r²SCAN+rVV10 gives a C atom (in CH3Ga; bonded to 3 H and Ga) of the adsorbed product of the step O-H* + O-GaMe2* → (O)2GaMe* + CH4 (earlier: GaMe3 binds at O-H and loses Me as CH4) on amorphous SiO2 with 4.1 OH per nm² (coverage 0.69 per nm²) (remark: one small patch, and a learned potential made the glass; the surface is metastable, as it has a lower form; the product may have lower forms) a C-H bond distance of 1.09 Å, a C-Ga bond distance of 1.92 Å and a height relative to the topmost heavy atom of the surface before adsorption of 0.8 Å.
r2SCAN predicts that an O atom (bonded to 2 In, 1 Ga and 1 Zn; 2.94 Å from the defect) at interstitial H (charge -1; as a hydroxyl; nearest metals Zn at 2.4 Å, Zn at 2.6 Å, In at 2.8 Å, In at 2.8 Å and In at 2.9 Å) in amorphous form of InGaZnO$_4$ (remark: not checked against measurements; a learned potential made the glass; it may ionize in a larger cell; metals trap two of the electrons, and in HSE06 such forms are almost never as stable as charge +1; without the cell's charged background, about 0.2 eV higher per unit of positive charge; with the core hole its sign may differ) has an O 1s binding energy shift without final-state effects, relative to the O average in the defect-free film of 0.18 eV and a change in the atom's initial-state O 1s binding energy on introducing the defect of -0.20 eV.